crystal	case	theory	electron affinity χ [eV]
GeO (germanium(II) oxide)	2D slab	DFT (LDA)	3.81